DyNi2Ge2 (dysprosium nickel germanide) [I4/mmm], (100) surface plane, 4.0-Å-thick slab
functional: r²SCAN
magnetic moment: 0.96 μB/atom

KPrTe2 [R-3m]
functional: PBEsol+U
magnetic moment: 0.50 μB/atom

MnFe2Al3 [P4/mmm], (101) surface, 8.1 Å film
functional: r²SCAN
magnetic moment: 0.84 μB/atom

TiCoSi [No. 11], (010) surface plane, d<sub>slab</sub> = 3.6 Å
functional: vdW-DF2
magnetic moment: 0.05 μB/atom